Calculations on the (111) surface plane of Ag (11.7 Å film) with MEAM (force field) yield a specific surface energy of 0.8 J m-2. Measurements on Ag (Fm-3m) find a mean surface energy of 1.1 J/m² (at the melting point).
Calculations on the (001) surface plane of Hf3Co2Ge3 [Cmcm] (13.2 Å film) with PBE (remark: doubtful: it includes the strain energy of another functional's geometry) yield a specific surface energy of 1.6 J m-2.